Calculated properties

According to r2SCAN+rVV10//rev-vdW-DF2, Hf(cyclo[CCHCHCHCH]) adsorbed on Hf/N-terminated HfN(100) (remark: the same calculation in rev-vdW-DF2 missed its lab check; the program warned about an electronic state) has a formation energy with Hf(s), CH₄(g) and H₂(g) as reference states of 5.89 eV.
According to transition-state theory on optB88-vdW//r2SCAN+rVV10, the reaction O-H* + MoO2Cl2 → O-MoO2Cl* + HCl at a full inhibitor layer of bis(dimethylamino)dimethylsilane (bound by SiMe2(NMe2)2 + H* → SiC4H12N* + C2H7N; 2.1 per nm²) on amorphous SiO2 with 4.1 OH per nm² (1.45 nm² cell, gas at 10 Pa) (remark: not checked against measurements; one patch of a glass that a learned potential made; the slab has a lower form; with estimated vibrations) has a common logarithm of the net per-site reaction rate in s⁻¹ at 250 °C, competition from other reactions ignored of -0.4, a common logarithm of the net per-site reaction rate in s⁻¹ at 400 °C, competition from other reactions ignored of -0.4 and a common logarithm of the net per-site reaction rate in s⁻¹ at 550 °C, competition from other reactions ignored of -0.4.
According to DFT (LDA), N-doped m-ZrO₂ (P21/c), 6.25% of anion sites substituted, with 3.12% compensating O vacancies (variable-cell relaxation to zero stress, Zr₃₂O₅₈N₄ supercell) (remark: not checked against measurements; the polar phase is strongly distorted; a more distorted form of the stress-free polar phase is lower) has an energy relative to the polar o-phase (Pca2_1) of -53.2 meV per formula unit.
At the PBE0-D3(BJ)//ωB97X-D3(BJ) level, the gas-phase reaction of Ru(CH₂CHCHCH₂)(CO)₂ with HCl giving the oxidative-addition product RuH(CH₂CHCHCH₂)Cl(CO)₂ (remark: the same calculation in ωB97M-V missed its lab check on transition metals' reaction enthalpies; a species has a lower, rearranged form; the path may end in a higher isomer of the product) shows a 298 K reaction enthalpy of -91.8 kJ mol⁻¹.
At the DFT-r2SCAN level, an O atom (bonded to 1 In, 1 Ga and 1 Zn; 3.08 Å from the defect) at an O vacancy holding one H (charge -1; as H on metal; the missing O was bonded to 2 In, 1 Ga and 1 Zn; nearest metals In at 1.6 Å, In at 2.0 Å, Zn at 2.2 Å, Ga at 3.3 Å and Ga at 3.4 Å) in InGaZnO₄ (amorphous) (remark: such values missed their lab check; a learned potential made the glass; metals trap two of the electrons, and in HSE06 such forms are almost never as stable as charge +1) shows a ¹⁷O C_Q of 4.74 MHz and a quadrupolar asymmetry parameter ηQ of 0.35.
At the r2SCAN+rVV10 level, a free-standing (001) film of 6 cation layers cut from polar orthorhombic (Pca21) Hf0.5Zr0.5O2 (polar axis c, Hf and Zr in alternate planes, with 2 HF taken up on each face per 26 Å² cell, faces named by its polarization as cut) (remark: not checked against measurements; the film left that phase as it relaxed, and what it became depends on the search) shows an excess stress per surface in the direction of the 5.04 Å cell edge (positive values tensile) of -5.89 N/m, a surface excess stress per side of the slab, at right angles to the 5.04 Å cell axis (negative if compressive) of -6.49 N/m and an abs. excess shear stress (per face, along the 5.04 Å cell axis) of 0.00 N/m.
According to rev-vdW-DF2//r2SCAN+rVV10, the reaction Ru(EtCp)2 → Ru(EtCp)* + EtCp* (Ru(EtCp)2 = bis(ethylcyclopentadienyl)ruthenium) at a full inhibitor layer of butanal (bound by butanal → C4H7O* + ½ H2; 5.9 per nm²) on bare Mo(110) (1.54 nm² cell) (remark: not checked against measurements; a structure isn't fully relaxed; from a constrained structure, not a true saddle; its electronic state is in doubt) has a saddle-point energy relative to the isolated reactants of 8.31 eV, an ETS − EIS, with the adsorbed state as initial state (IS) of 8.85 eV and a ΔETS, inhibited minus uninhibited surface, each at its best site of 10.48 eV.
According to transition-state theory on rev-vdW-DF2//r2SCAN+rVV10, the reaction N-AlCl2* + NH3 → N-AlCl(NH2)* + HCl (co-reactant's ligand exchange; following N-H* + AlCl3 → N-AlCl2* + HCl; the grafted Al is bonded to one N and two NH2 of the surface) on (0001) surface of β-Si₃N₄ covered by 6.0 NH₂ and 6.0 NH per nm² (slab model with a 1.50 nm² lateral cell) (remark: r2SCAN+rVV10 missed its lab check on barriers; the products lie above the transition state) has a common logarithm of the barrier-crossing frequency per free site, in s⁻¹, from the gas at 1 Torr and 100 °C of -3.8, a common logarithm of the barrier-crossing frequency per free site, in s⁻¹, from the gas at 1 Torr and 200 °C of -2.5, a common logarithm of the barrier-crossing frequency per free site, in s⁻¹, from the gas at 1 Torr and 300 °C of -1.6, a common logarithm of the barrier-crossing frequency per free site, in s⁻¹, from the gas at 1 Torr and 400 °C of -1.0, a log10 of the rate constant in s⁻¹ from an intermediate at 100 °C of 2.0 and a log10 of the rate constant in s⁻¹ from an intermediate at 200 °C of 4.3.